Simulation summary

At the PBEsol on r²SCAN+rVV10 geometries level, an anatase TiO2 supercell of 8 formula units with 1 La substituting for Ti and 1 Cl for O (most stable configuration found, fully relaxed cell, Cm symmetry, parent anatase axes a ≤ b) (remark: not checked against measurements; the anatase cell is partly reconstructed; its symmetry isn't settled) shows a mean Cl Born charge Z* parallel to a of -0.54 e, an average Born effective charge of Cl along the b axis of -2.54 e, an average Born effective charge of Cl along the c axis of -1.35 e, a mean O Born charge Z* parallel to a of -3.18 e, an average Born effective charge of O along the b axis of -2.54 e and an average Born effective charge of O along the c axis of -2.68 e.